Calculated properties

When interstitial Cl in amorphous In-Ga-Zn-O with an In:Ga:Zn atomic ratio of 4:1:1 (E_F = E_CBM, μ = ½E(Cl2)) is calculated with HSE06 (remark: a learned potential made the glass; not checked against measurements), the standard deviation of the defect formation energy across sites (q = -1) is 0.31 eV.